* Sn2S3Se, Sb substituting for Sn (next to 5 S and 1 Se) in a sheet, 1 in 12: PBEsol vacuum work function 5.64 eV
* Zr2HfN3 in Immm, (010) surface plane, 6.8 Å thick film: LDA vacuum work function 2.54 eV